Compound  Case  Method  Remark  Result
amorphous In-Ga-Zn oxide (In:Ga:Zn = 2:1:3)  O atom (neighbours Zn at 1.86 Å (which has 3 O), In at 2.15 Å (6 O), In at 2.17 Å (6 O), In at 2.31 Å (5 O); 2.54 Å from the defect) at an O vacancy (charge 0; the missing O was bonded to 2 In, 1 Ga and 1 Zn; nearest metals Ga at 1.7 Å, In at 2.1 Å, In at 2.4 Å, Zn at 2.7 Å and Zn at 2.9 Å), 1 eV broadening, energy scale calibrated to ZnO's measured peak  LAK with a full core hole on r2SCAN geometries  not checked against measurements; a learned potential made the glass; it may ionize in a larger cell  O K-edge absorption cross section at the 1st of 3 peaks 1.10 Mb; peak absorption cross section at the oxygen K edge (2nd peak out of 3) 0.56 Mb; oxygen K-edge X-ray absorption cross section at peak 3 of 3 0.58 Mb
amorphous Ga-Zn oxide (Ga:Zn = 5:1)  O atom (of a hydroxyl; neighbours Zn at 1.98 Å (which has 5 O), Ga at 2.11 Å (5 O), Ga at 2.18 Å (5 O); H at 0.969 Å; 0.97 Å from the defect) at interstitial H (charge +1; as a hydroxyl; nearest metals Ga at 2.4 Å, Zn at 2.4 Å, Ga at 2.6 Å, Ga at 3.1 Å and Ga at 3.2 Å), 1 eV broadening, energy scale calibrated to ZnO's measured peak  r2SCAN with half a core hole  not checked against measurements; a learned potential made the glass  O K-edge absorption cross section at the 1st of 2 peaks 1.30 Mb; peak absorption cross section at the oxygen K edge (2nd peak out of 2) 1.06 Mb